{"compound": "tetragonal Ir2CoZn(1 1 0) surface", "space_group": "#99", "system": "5.7 Å slab", "method": "PBEsol+DMFT", "largest lasting moment of a d shell in the paramagnet [μB]": 0.894, "largest instantaneous moment of a d shell [μB]": 1.612, "mass enhancement of the quasiparticles": 1.743}
{"compound": "cubic NbMnFeAl", "space_group": "#216", "method": "PBEsol", "density of states within about 0.4 eV of the Fermi level [states/eV per atom]": 0.925, "spin polarisation near the Fermi level [%]": -53.33, "largest spin moment on one atom [μB]": 0.680}
{"compound": "orthorhombic BaNiZnGe2", "space_group": "#22", "method": "PBEsol", "bulk modulus [GPa]": 68}
{"compound": "orthorhombic perovskite strontium stannate", "space_group": "#62", "system": "substitutional Mg on the Sr site, 1 of 8 replaced", "expt.": "undoped SrSnO3 (orthorhombic perovskite, Pnma): band gap 4.27 eV (indirect)", "method": "HSE06", "calculated widest gap near the Fermi level [eV]": 3.566, "calculated gap between filled and empty levels [eV]": 3.566}
{"compound": "KInO2", "space_group": "P63/mmc", "system": "(11-20) surface, 8.3 Å film", "method": "r²SCAN+D4", "surface energy [J/m²]": 1.08}
{"compound": "ScBiSb2Se6", "system": "neutral Se monovacancy (site 6 of 6) in a sheet, simulation box of 20 atoms", "method": "HSE06", "calculated widest gap near the Fermi level [eV]": 1.019, "calculated gap between filled and empty levels [eV]": 1.019}
{"compound": "BaYPt2P2", "space_group": "P-3m1", "system": "neutral Ba vacancy, 24-atom cell", "method": "HSE06", "density of states within about 0.4 eV of the Fermi level [states/eV per atom]": 0.360}
{"compound": "monoclinic BeTlCl3(1 1 0) surface", "space_group": "#12", "system": "20.4 Å slab", "method": "vdW-DF2", "remark": "doubtful: it includes the strain energy of another functional's geometry", "surface energy [J/m²]": 0.19}